{"formula": "InGa₂Sn₂", "sg": "#139", "xc": "r2SCAN meta-GGA", "formation enthalpy [eV per atom]": 0.13}
{"formula": "Cs₂AuICl₆", "sg": "#139", "xc": "r2SCAN+rVV10", "energy above the convex hull [meV atom⁻¹]": 72, "crystal binding energy relative to isolated atoms [eV per atom]": 2.68, "ρ [g/cm3]": 4.11, "formation energy with SOC [eV per atom]": -1.208}
{"formula": "Ba₄Y₂Cu₆NiO₁₅", "sg": "#8", "xc": "r2SCAN+U", "remark": "metallic, and in good metals electrons carry most of the heat", "Pugh ratio (K/G)": 2.20, "longitudinal acoustic velocity [km s⁻¹]": 5.65, "speed of sound (transverse waves) [km s⁻¹]": 3.01, "average sound velocity [km s⁻¹]": 3.36, "Debye temperature [K]": 422, "κ_min [W m⁻¹ K⁻¹]": 1.2}
{"formula": "Li₄BeF₆", "sg": "#9", "xc": "r2SCAN meta-GGA", "energy above the convex hull [meV atom⁻¹]": 46, "crystal binding energy relative to isolated atoms [eV per atom]": 4.62, "ρ [g/cm3]": 2.29}
{"formula": "Zn(OH)F", "sg": "#62", "xc": "r2SCAN meta-GGA", "elastic modulus c44 [GPa]": 21.0, "elastic modulus c55 [GPa]": 36.0, "elastic modulus c66 [GPa]": 35.7}
{"formula": "Hf₂Ni₂Ir₂ZnAl", "sg": "#115", "xc": "r2SCAN meta-GGA", "modulus of rigidity [GPa]": 40.2, "Young's modulus [GPa]": 113, "transverse contraction ratio": 0.40, "ρ [g/cm3]": 13.4, "incompressibility K [GPa]": 198, "universal anisotropy index A^U": 7.2}
{"formula": "K₂CaZnAs₂", "sg": "#72", "xc": "r2SCAN+rVV10 shifted to the HSE06 gap", "refractive index n along [100] at λ = 589 nm": 3.25, "refractive index along the b axis at 589 nm": 3.12, "refractive index along the c axis at 589 nm": 3.30}
{"formula": "C₁₂H₁₂Cl₄N₂Pt", "sg": "#2", "xc": "r2SCAN+rVV10", "number of 2p electrons per nitrogen atom in filled states": 3.0, "nitrogen 2p band centre (filled states only, valence band top at zero) [eV]": -7.24, "number of 1s electrons per hydrogen atom in filled states": 0.6, "hydrogen 1s band centre (filled states only, valence band top at zero) [eV]": -7.00, "number of 5d electrons per platinum atom in filled states": 8.6, "platinum 5d band centre (filled states only, valence band top at zero) [eV]": -1.44}
{"formula": "C12H12N2O8S", "sg": "P-1", "xc": "r2SCAN+rVV10 shifted to the HSE06 gap", "refractive index n for 589 nm light polarised at 42° to the c axis": 1.56, "refractive index at 589 nm in a direction 38° from the a axis": 1.79, "refractive index n at 38° from [010] (λ = 589 nm)": 1.87}
{"formula": "LaMnRuSi2", "sg": "I-4m2", "xc": "r2SCAN meta-GGA", "unscreened Drude plasma frequency ħω_p [eV]": 3.39, "lowest principal unscreened plasma frequency [eV]": 3.13, "energy of the lowest plasmon mode [eV]": 15.67, "total solar absorptance of an opaque surface [%]": 49, "VLT (10 nm film) [%]": 27, "spectral extent of optical hyperbolicity [eV]": 0.00}
{"formula": "Nb10Ge6P", "sg": "P-31m", "xc": "r2SCAN meta-GGA", "number of 4d electrons per niobium atom in filled states": 4.3, "Nb 4d-band center vs. EF (occupied states) [eV]": -2.76, "number of 4s electrons per germanium atom in filled states": 1.2, "Ge 4s-band center vs. EF (occupied states) [eV]": -9.77, "number of 4p electrons per germanium atom in filled states": 2.8, "Ge 4p-band center vs. EF (occupied states) [eV]": -3.80}
{"formula": "KNa₃Au₂Bi₂", "sg": "#6", "xc": "r2SCAN+rVV10", "electron effective mass along the b axis [m_e]": 0.13, "effective mass of electrons along the crystallographic c axis [m_e]": 0.53, "electron effective mass perpendicular to the bc plane [m_e]": 0.85}